First-principles data

r²SCAN run on Ba4Cd4Ge19 (I-43m) finished: density ρ = 5.95 g cm⁻³, ΔE vs. competing phases = 70 meV atom⁻¹, E_coh = 3.42 eV per atom
r2SCAN+rVV10 run on AgIn3Te2Se3 (P1) finished: density ρ = 5.72 g cm⁻³, ΔE vs. competing phases = 13 meV atom⁻¹, E_coh = 3.20 eV per atom
r2SCAN+rVV10 run on CuGaSiTe4 (I-4) finished: density ρ = 5.62 g cm⁻³, ΔE vs. competing phases = -2 meV atom⁻¹, E_coh = 3.36 eV per atom; vs experimental value: CuGaSiTe4 (tetragonal): density 5.32 g/cm³ (experimental density)
r2SCAN+U run on Sr7FeTa4V4O24 (P1) finished: density ρ = 6.59 g cm⁻³, ΔE vs. competing phases = 34 meV atom⁻¹
r²SCAN run on Al4V7O16 (R-3m) finished: density ρ = 4.36 g cm⁻³, E_coh = 6.27 eV per atom
r2SCAN+rVV10 run on Ba2YO3 (P4/nmm) finished: density ρ = 5.03 g cm⁻³, ΔE vs. competing phases = 23 meV atom⁻¹, E_coh = 5.94 eV per atom, electronic density of states at the Fermi level N(EF) = 0.19 per eV per atom
r²SCAN run on Hf2MoAl3 (P63/mmc) finished: density ρ = 8.44 g cm⁻³, ΔE vs. competing phases = 27 meV atom⁻¹, E_coh = 5.28 eV per atom, electronic density of states at the Fermi level N(EF) = 0.76 per eV per atom
r²SCAN run on TaNi13Pd2Al4 (C2/m) finished: density ρ = 9.01 g cm⁻³, ΔE vs. competing phases = 33 meV atom⁻¹, E_coh = 4.98 eV per atom, electronic density of states at the Fermi level N(EF) = 0.70 per eV per atom
r²SCAN run on NaLa2Zr3 (P-3m1) finished: density ρ = 5.55 g cm⁻³, E_coh = 4.18 eV per atom, electronic density of states at the Fermi level N(EF) = 1.096 per eV per atom
r2SCAN+U run on NiSc2TiO6 (R3) finished: density ρ = 4.46 g cm⁻³, ΔE vs. competing phases = 48 meV atom⁻¹
r²SCAN run on Hf2RuGe2 (Cmmm) finished: density ρ = 11.71 g cm⁻³, ΔE vs. competing phases = 374 meV atom⁻¹, E_coh = 5.75 eV per atom, electronic density of states at the Fermi level N(EF) = 0.36 per eV per atom
r²SCAN run on LiTiTa3N5 (Cmcm) finished: density ρ = 11.20 g cm⁻³, ΔE vs. competing phases = -1 meV atom⁻¹, E_coh = 6.92 eV per atom, electronic density of states at the Fermi level N(EF) = 0.04 per eV per atom